Q: What does optB88-vdW give for orthorhombic MgHfPt$_2$SbAs (space group Fdd2) (remark: doubtful: it includes the strain energy of another functional's geometry)?
A: The energy of mixing ΔE$_{mix}$ (reference states: MgHfPt$_2$Sb$_2$ and MgHfPt$_2$As$_2$, both in space group I-42d) is 14.30 meV/atom.

Task: estimate the mBEEF result for monoclinic Mg$_2$Hf$_2$Pt$_4$Sb$_3$As (space group C2) (remark: doubtful: it includes the strain energy of another functional's geometry).
Answer: energy of mixing ΔE$_{mix}$ (reference states: MgHfPt$_2$Sb$_2$ and MgHfPt$_2$As$_2$, both in space group I-42d) 12.29 meV/atom

Task: estimate the PBEsol result for monoclinic Mg$_2$Hf$_2$Pt$_4$SbAs$_3$ (space group C2).
Answer: energy of mixing ΔE$_{mix}$ (reference states: MgHfPt$_2$Sb$_2$ and MgHfPt$_2$As$_2$, both in space group I-42d) 12.20 meV/atom